## the gas-phase dissociative ionization e⁻ + MgCl(NCO) → Mg(NCO) + Cl⁺ + 2 e⁻
PBE0-D3(BJ)//ωB97X-D3(BJ) results
remark: not checked against measurements
thermochemical threshold at 0 K: 17.60 eV

## clean AlN(11-20), reaction Zn (adatom) + Al (top layer) → Zn (top layer) + Al (adatom) (an adatom's exchange into the top layer), 1.07 nm² cell
transition-state theory on r2SCAN+rVV10 results
remark: not checked against measurements
base-10 logarithm of the barrier-crossing rate constant in s⁻¹ at 1100 °C: 2.7
base-10 logarithm of the barrier-crossing rate constant in s⁻¹ at 1350 °C: 4.3
base-10 logarithm of the barrier-crossing rate constant in s⁻¹ at 1600 °C: 5.4